Compound, Symmetry, Case, Functional, Remark, Result
Ag₇Ba₂Mg, P4̄m2, "substitutional Au impurity at the Mg site, substitution level 1/4", DFT (PBEsol), -, mean density of states in a window of roughly ±0.4 eV centred on EF 0.379 states/eV per atom
MnTaV, Imma, "neutral vanadium-on-Ta antisite, 36-site supercell", r2SCAN meta-GGA, "doubtful: the cells may be in different spin or electronic states, so their differences needn't come from the stated change", mean density of states in a window of roughly ±0.4 eV centred on EF 0.727 states/eV per atom
Fe₂Ni₃Pt₄, C2/m, "neutral Fe-on-Ni antisite (next to 4 Fe and 8 Pt), 36-site supercell", r2SCAN+rVV10, -, mean density of states in a window of roughly ±0.4 eV centred on EF 0.741 states/eV per atom; spin polarization near EF -60.06 %; net magnetic moment of the simulation cell (spin only) 43.54 μ_B; maximum site-projected spin moment 3.380 μ_B
As₂Cu₄Sr, P4₂/mnm, -, r2SCAN meta-GGA, -, mean density of states in a window of roughly ±0.4 eV centred on EF 0.225 states/eV per atom
MnPt₃Sb₈, R3̄, "neutral interstitial H, 24-site supercell", DFT (PBEsol), not the ground state, mean density of states in a window of roughly ±0.4 eV centred on EF 0.363 states/eV per atom; spin polarization near EF -37.39 %; net magnetic moment of the simulation cell (spin only) 4.364 μ_B
Ag₃F₇Fe, Cmmm, -, r2SCAN meta-GGA, not the ground state, mean density of states in a window of roughly ±0.4 eV centred on EF 0.344 states/eV per atom; spin polarization near EF 56.47 %; maximum site-projected spin moment 4.133 μ_B
RhRu₅Ta₆, C2/m, -, DFT (PBEsol), -, mean density of states in a window of roughly ±0.4 eV centred on EF 0.633 states/eV per atom; G_VRH 95.62 GPa; Young's modulus E in the Hill approximation 256.6 GPa; Poisson's ratio (Hill) 0.342; aggregate compressional wave velocity VP 5.131 km/s; transverse elastic wave velocity in the polycrystal 2.515 km/s
In₃Se₄, P4̄3m, -, HSE06 hybrid DFT, -, mean density of states in a window of roughly ±0.4 eV centred on EF 0.295 states/eV per atom